{"formula": "YGaAl2O6", "sg": "R32", "case": "R32 order with 0% unlike pairs", "xc": "PBE", "energy of formation [eV/atom]": -2.8}
{"formula": "ZnIn2Se2Te2", "sg": "C2", "xc": "PBE", "remark": "doubtful: it includes the strain energy of another functional's geometry", "energy of formation [eV/atom]": -0.5}
{"formula": "Sn2Ge5Pb", "sg": "P3m1", "xc": "PBEsol", "energy of formation [eV/atom]": 0.2}
{"formula": "GaAl3O6", "sg": "R-3", "xc": "SevenNet-l3i5+D3(BJ) (machine-learned potential)", "energy of formation [eV/atom]": -2.8}
{"formula": "GdSn3", "sg": "P4/mmm", "xc": "PET-OMat-S (machine-learned potential)", "energy of formation [eV/atom]": -0.5, "expt.": "GdSn3 (AuCu3 type, Pm-3m): formation enthalpy -48.78 kcal/mol (298 K, DTA)"}
{"formula": "PbGeF2I2", "sg": "R-3m", "xc": "LDA", "remark": "doubtful: it includes the strain energy of another functional's geometry", "energy of formation [eV/atom]": -1.3}
{"formula": "Pt3Zn3Ge2", "sg": "Pm", "xc": "PBE", "remark": "doubtful: it includes the strain energy of another functional's geometry", "energy of formation [eV/atom]": -0.3}
{"formula": "V6PbGe", "sg": "P-6m2", "xc": "PBEsol", "energy of formation [eV/atom]": 0.0}
{"formula": "MoGaAs", "sg": "I4mm", "xc": "PW91", "remark": "doubtful: it includes the strain energy of another functional's geometry", "energy of formation [eV/atom]": -0.2}
{"formula": "PrBC", "sg": "I4mm", "xc": "PET-OMat-S (machine-learned potential)", "energy of formation [eV/atom]": 0.1}
{"formula": "WMo2N3", "sg": "C2/m", "xc": "LDA", "remark": "doubtful: it includes the strain energy of another functional's geometry", "energy of formation [eV/atom]": -1.0}
{"formula": "In2PAs", "sg": "P3m1", "xc": "SevenNet-l3i5 (machine-learned potential)", "energy of formation [eV/atom]": -0.2}